Computed values

bare W(110) versus amorphous Si3N4 with 4.3 NH2 and 4.3 NH per nm², initial uptake of MoCl5 after the inhibitor 2,2,6,6-tetramethyl-3,5-heptanedione (enol) (100 Pa; a layer with a one-molecule gap in each cell wherever it stays), precursor at 10 Pa / transition-state theory on r2SCAN+rVV10 (no better than guessing on published processes) (remark: this method missed its lab check on sticking probabilities; first steps on ideal surfaces, not a film's selectivity; one patch of a glass that a learned potential made; the slab has a lower form; this approach missed its lab check on selectivity; uptake on Si3N4 may be too high; uptake on W(110) may be too high) / orders of magnitude by which uptake on W(110) is faster than on Si3N4 at 250 °C 0.0 / orders of magnitude by which uptake on W(110) is faster than on Si3N4 at 400 °C 0.1 / orders of magnitude by which uptake on W(110) is faster than on Si3N4 at 550 °C 0.5